Simulation summary

La6Ru2Ag (C2/m); r2SCAN; plasma frequency ωp: 2.35 eV; rms Fermi velocity ⟨v_F²⟩^(1/2): 2.86 ×10⁵ m/s; bulk resistivity × electron mean free path: 27.3 ×10⁻¹⁶ Ω m²; ħω_p,min: 2.11 eV; maximum plasma frequency: 2.68 eV; ρλ product along the best axis: 22.9 ×10⁻¹⁶ Ω m²
SrPt2Si (P6_222); r2SCAN; plasma frequency ωp: 2.74 eV; rms Fermi velocity ⟨v_F²⟩^(1/2): 3.83 ×10⁵ m/s; bulk resistivity × electron mean free path: 27.2 ×10⁻¹⁶ Ω m²; ħω_p,min: 2.73 eV; maximum plasma frequency: 2.76 eV; ρλ product along the best axis: 25.2 ×10⁻¹⁶ Ω m²
Mg2Au4InSn (R-3m); r2SCAN; plasma frequency ωp: 6.38 eV; rms Fermi velocity ⟨v_F²⟩^(1/2): 10.6 ×10⁵ m/s; bulk resistivity × electron mean free path: 13.5 ×10⁻¹⁶ Ω m²; ħω_p,min: 6.25 eV; maximum plasma frequency: 6.44 eV; ρλ product along the best axis: 13.3 ×10⁻¹⁶ Ω m²
HfTaCo2 (Cmcm); r2SCAN; plasma frequency ωp: 3.47 eV; rms Fermi velocity ⟨v_F²⟩^(1/2): 3.46 ×10⁵ m/s; bulk resistivity × electron mean free path: 16.8 ×10⁻¹⁶ Ω m²; ħω_p,min: 3.41 eV; maximum plasma frequency: 3.51 eV; ρλ product along the best axis: 15.5 ×10⁻¹⁶ Ω m²